Q: What does RPBE//rev-vdW-DF2 give for Ni(acac) adsorbed on Ni/Si-terminated NiSi(010) (axes b < a < c) (acac: acetylacetonate) (remark: the same calculation in rev-vdW-DF2 missed its lab check)?
A: The formation energy relative to Ni(s), CH4(g), H2O(g) and H2(g) is 5.77 eV.